Calculated properties

We ran PBE on Pd6SiGe2 (P-6) (remark: doubtful: it includes the strain energy of another functional's geometry) and found that its energy of mixing from Pd2Ge and Pd2Si in the P-62m structure is 5.220 meV/atom.